bare Mo(110) slab, C atom (in C2H5S; bonded to 2 H, C and S) of the adsorbed product of the step EtSH → SEt* + H* (EtSH dissociates at a bond to H), coverage 0.89 per nm² | r²SCAN+rVV10 (remark: the product may have lower forms) | C–H bond length: 1.09 Å | length of the C–C bond: 1.51 Å | C–S bond length: 1.85 Å | perpendicular height above the outermost heavy atom of the adsorbate-free substrate: 3.6 Å
monoclinic HfO2 (space group P21/c), Ni on Hf's site, charge -2, spin 1, about C1 symmetry, nucleus: O with 3 Hf at 2.08 to 2.20 Å and 1 Ni at 2.30 Å, 2.3 Å from the atom with the most spin | HSE06 hybrid DFT | spin-up minus spin-down p occupation in the atom's PAW sphere: 0.020 electrons
InGaZnO₄ (amorphous), O atom (bonded to 2 In, 1 Ga and 1 Zn; 3.26 Å from the defect) (the lower in coupling of 2 such) at an O vacancy holding two H (charge +2; as one H on metal and a hydroxyl; the missing O was bonded to 1 Ga and 3 Zn; nearest metals Zn at 1.8 Å, Zn at 1.9 Å, Zn at 2.7 Å, Ga at 3.1 Å and In at 3.4 Å) | HSE06 on r²SCAN geometries (remark: such values missed their lab check; a learned potential made the glass) | ¹⁷O NMR quadrupolar coupling parameter C_Q: 2.27 MHz
SiO₂/4H-SiC (polar faces), added C atom (bonded to 4 C at 1.66 to 1.67 Å; 6.4 Å into the 4H-SiC from the interface at the C face (000-1) of 4H-SiC) at C on Si's site (charge 0; 6.4 Å into the 4H-SiC from the interface at the C face (000-1) of 4H-SiC) in a stack | HSE06 hybrid DFT (remark: one small model of the interface) | ground-state intrinsic atomic orbital (IAO) charge on the carbon atom: 0.10 e